TaN (tantalum nitride) [P-62m], (10-10) slab, ε-phase structure, 18.0 Å slab, relaxed in the 1×1 cell, cut between atomic planes 1.50 Å apart, with Ta and N outermost on one side and Ta on the other, on the side cut with Ta outermost, for the Ta atom 1.36 Å below the outermost atom; r²SCAN (remark: r2SCAN probably overstates the clean faces' magnetism; may depend on the slab's thickness); outward displacement from the bulk site -0.02 Å; lateral displacement from the bulk site 0.01 Å; Bader charge 2.01 e; shortest Ta-N distance 2.152 Å; atomic magnetic moment 0.01 μB
CH2OH adsorbed on the (10-15) face of ruthenium with an existing adlayer of 1.8 EtCp/nm², A = 1.69 nm²; optB88-vdW//rev-vdW-DF2 (remark: the same calculation in rev-vdW-DF2 missed its lab check on clean surfaces; the clean surface's cell may differ in width); change in adsorption energy from the clean surface (positive if weaker) 0.34 eV
the reaction CHCHC(C)CHCH* → CHCHCCHCH* + C* on Si-terminated HfSi(210) (axes b < c < a); RPBE//rev-vdW-DF2 (remark: the surface itself rearranges); activation barrier from the adsorbed reactant 0.92 eV
Ru(PF3)4(ads) on RuAl(110) with Al/Ru termination; rev-vdW-DF2 (remark: some starts fell apart, so it may be short-lived); shortest bond from adsorbate Ru to surface Ru 2.74 Å; shortest bond from adsorbate Ru to surface Al 2.85 Å; shortest bond from adsorbate P to surface Ru 2.28 Å; shortest bond from adsorbate F to surface Ru 2.18 Å; longest Ru-P bond length within the adsorbate 2.43 Å; longest F-P bond length within the adsorbate 1.82 Å
bare Cu2O(111), surface Cu atom (bonded to O, and to C of the adsorbate; 0.6 Å below the adsorbate-free surface's top heavy atom) beside reacted Hf(MeCp)2Me(OMe) (split into C13H17HfO (on O) and CH3 (on Cu)), coverage 0.81 per nm²; PBEsol ΔSCF on r2SCAN+rVV10 geometries (remark: its lab check passed, but had no case like this; another termination may be more stable; the surface is metastable, as it has a lower form; includes a rearrangement of the slab; other products may be lower; less sure for a transition metal in a compound); core-level Cu 2p3/2 binding-energy shift (relative to the substrate's own line) 0.06 eV
reactant complex of the gas-phase reaction Ru(dmpd)2 + Si(OH)(NH2)3 → Ru(OSi(NH2)3)(dmpd) + Hdmpd, singlet; second reactant: a molecular model of a silanol on nitride; surface modeled: silicon nitride; Hdmpd: 2,4-dimethyl-1,3-pentadiene, dmpd: 2,4-dimethylpentadienyl; ωB97X-D3(BJ); entropy at 298 K and 1 bar relative to the separated reactants -180.7 J/(mol K); total Hirshfeld charge on the first reactant's atoms 0.04 e
amorphous In-Ga oxide (In:Ga = 1:1), O atom (bonded to 2 In and 1 Ga; 2.47 Å from the defect) at an O vacancy (charge 0; the missing O was bonded to 3 Ga; nearest metals Ga at 1.5 Å, Ga at 1.6 Å, Ga at 2.4 Å, In at 3.4 Å and Ga at 3.4 Å); LAK on r2SCAN geometries (remark: such values missed their lab check; a learned potential made the glass; the sign means little, as η is near 1); quadrupole coupling C_Q of ¹⁷O 3.41 MHz
zircon-type hafnium silicate, Al-Al pair (Al_Si–Al_Si), global-minimum configuration found for each charge state; DD-r2SCAN (remark: the pair may not be bound; not checked against measurements); lowest principal value of the elastic dipole (positive if it expands the crystal) (charge -2, Fermi level at the valence band top) 12.8 eV; middle principal value of the elastic dipole (positive if it expands the crystal) (charge -2, Fermi level at the valence band top) 12.9 eV; highest principal value of the elastic dipole (positive if it expands the crystal) (charge -2, Fermi level at the valence band top) 28.1 eV
GaN (gallium nitride), As-Fe pair (As_N–Fe_Ga), charge -1, spin 2, about C1 symmetry, nucleus: N with 4 Ga at 1.95 to 1.98 Å, 2.69 Å from the atom with the most spin; r2SCAN on HSE06 geometries (remark: in a test radical the isotropic part was over 25% off the all-electron value); isotropic ¹⁴N hyperfine coupling a 5.64 MHz; axial ¹⁴N hyperfine coupling b (A∥ = a + 2b) 0.46 MHz
first intermediate in the aqueous cleavage of the Si-O bond of SiF3-OTi(OH)3 (a cluster model of a silicate of Ti) by HF with H3O⁺, 3 further explicit waters, etchant at 1 mol/L, its parts already together, associative path; at this point: adduct; ωB97M-V/SMD//B3LYP-D4; Si-O Wiberg bond order (bond to the leaving group) 0.66; intrinsic atomic orbital charge on the central Si 2.05 e; intrinsic atomic orbital charge on the leaving O -0.78 e
TiN(100) (clean surface), Sn atom (in C6H18N3Sn; bonded to 3 N) of the adsorbed product of the step Sn(NMe2)4 → Sn(NMe2)3* + NMe2*, at a coverage of 0.86/nm²; RPBE ΔSCF on r2SCAN+rVV10 geometries (remark: its lab check passed, but had no case like this; its calibration, in a metal, may not carry over; the product may have lower forms); core-level Sn 3d5/2 binding energy (from the Fermi level, calibrated to one measured line) 486.66 eV
Bi1 Sb1 Te3 [P2/m], Pt-for-Bi substitution, ordered alloy, chemical potentials referenced to the elemental phases; HSE (remark: an unsure finite-size correction; a hybrid suits this metal reservoir poorly; not checked against measurements); formation energy with Fermi level in mid gap 0.39 eV; most stable charge with Fermi level in mid gap 1 e; formation energy with Fermi level at valence band top (charge +1) 0.07 eV; formation energy with Fermi level at valence band top (charge -1) 0.80 eV